Calculated properties

crystal, space group, functional, remark, ΔH_f [eV per atom]
Ru12La, I4/mmm, DFT-PBEsol, -, 0.2
VNiO4, C2/m, DFT (LDA), doubtful: it includes the strain energy of another functional's geometry, -2.0